DFT results

Compound, Space group, Theory, Result
monoclinic Ca5Si4, "C2/m, monoclinic", r²SCAN, formation energy -0.56 eV per atom
tetragonal La2Rh4Sn3Bi, "P-4m2, tetragonal", r²SCAN, "ε″ (interband, 0.5 eV) 66; ε″ (interband, 0.75 eV) 45; ε″ (interband, 1 eV) 38; ε″ (interband, 1.25 eV) 24; ε″ (interband, 1.5 eV) 18; ε″ (interband, 2 eV) 13"
tetragonal MgNbCo2, "P4/mmm, tetragonal", r²SCAN, magnetic moment per atom 0.00 μ_B/atom
KPt2S3, R-3m, r²SCAN, bulk modulus K 37 GPa